First-principles data

elementary step CHCHCH(O)CHCCC* + * → CCHCH(O)CHCCC* + H* on Ru(10-11)
functional: rev-vdW-DF2
remark: this method missed its lab check
reaction barrier measured from the adsorbed reactant: 0.22 eV

reaction Mo(Cp)* → Mo* + (Cp)* on Mo(111)
functional: RPBE//rev-vdW-DF2
remark: DFT didn't follow the whole path
reaction barrier measured from the adsorbed reactant: 1.56 eV

reaction Rh(acac)(cod)* → Rh(cyclo[CH2CH2CHCHCH2CHCHCH])(acac)* + H* on Rh(111) precovered with 1.3 acac per nm², 1.57 nm² cell, acac: acetylacetonate, cod: 1,5-cyclooctadiene
functional: r2SCAN+rVV10//rev-vdW-DF2
remark: the same calculation in rev-vdW-DF2 missed its lab check on clean surfaces' barriers; the slab's lower magnetic state isn't used
reaction barrier measured from the adsorbed reactant: 0.76 eV
ΔE<sub>a</sub>,app (covered − clean), with gas-phase reference states: 0.38 eV

the reaction SiSiSi* → Si2* + Si* on Ir(111)
functional: rev-vdW-DF2
remark: this method missed its lab check; an adsorbate's atoms are at most weakly bonded to each other; the barrier may be too low, as DFT didn't follow the whole path; a reactant or product has no intact minimum
reaction barrier measured from the adsorbed reactant: 0.42 eV